DFT results

formula & symmetry & system & theory & remark & result \\
\hline
Mn$_{3}$PdN & P-4m2, tetragonal & - & GGA-PBE & doubtful & ΔH$_{f}$ -0.28 eV per atom \\
Al$_{3}$P$_{2}$As & P3m1, trigonal & -3.6% axial strain along [0001] at fixed cross-section & GW (G₀W₀@LDA) & - & computed E$_{g}$^dir 2.830 eV \\
InBSb$_{2}$ & P3m1, trigonal & - & GGA-PBEsol & - & electronic density of states near the Fermi level (within about 0.2 eV) 0.247 states/eV per atom; ⟨v$_{F}$⟩ 5.102 10⁵ m/s \\
scandium aluminate & P6$_{3}$/mmc, hexagonal & - & LDA & - & minimum optical phonon frequency ω$_{min}$ at the Γ point (imaginary modes negative) 136.2 1/cm; average high-frequency dielectric constant 4.085; isotropically averaged refractive index n(λ → ∞) 2.021; extraordinary minus ordinary refractive index -0.085 \\